Computed values

hexagonal La3AgGeS7 (P63), (10-10) face, terminated by half a plane of Ag, with S beneath; r2SCAN; theoretical surface band gap: 2.29 eV
triclinic Te2O3F2 (P-1), (0 0 1) face, F-terminated, with OF beneath; r²SCAN+rVV10; theoretical surface band gap: 3.81 eV
tetragonal AgMg2GaTe4 (I-42m), (0 0 1) face, terminated by half a plane of Mg, with 2 Te beneath; r²SCAN+rVV10; theoretical surface band gap: 1.37 eV
cubic Cs2LiCo(CN)6 (Fm-3m), (1 1 0) face, terminated by 2 N, with 2 C beneath; r2SCAN; theoretical surface band gap: 4.33 eV
InCrF6 (R-3), (01-12) surface, ending in F over 2 F; r²SCAN+U; theoretical surface band gap: 2.57 eV
tetragonal CuGa2AsTe2 (I-4m2), (1 1 6) face, CuGa2AsTe2-terminated, with CuGa2AsTe2 beneath; r²SCAN+rVV10; theoretical surface band gap: 0.41 eV
monoclinic Ca2Mn3O8 (C2/m), (1 1 0) face, O-terminated, with O and Ca beneath; r²SCAN+U; theoretical surface band gap: 1.36 eV
hexagonal perovskite Ba3ZnRu2O9, (10-10) face, terminated by half a plane of Ba2Zn2, with O beneath; r2SCAN; theoretical surface band gap: 0.93 eV
V2O5 (Pnma), (001) surface, ending in half a plane of O over O, O, V, 2 O, V, V, 2 O, V, O, O, 2 O and O; r²SCAN+rVV10; theoretical surface band gap: 2.33 eV
Ba2FeO3F (P4/nmm), (100) surface, ending in Ba2FeO3F over Ba2FeO3F; r²SCAN+U; theoretical surface band gap: 2.69 eV
monoclinic LaPO4 (P21/c), (0 0 1) face, O-terminated, with 2 O beneath; r2SCAN; theoretical surface band gap: 4.94 eV
monoclinic K3BP2 (C2/c), (1 1 0) face, KP-terminated, with K beneath; r²SCAN+rVV10; theoretical surface band gap: 1.84 eV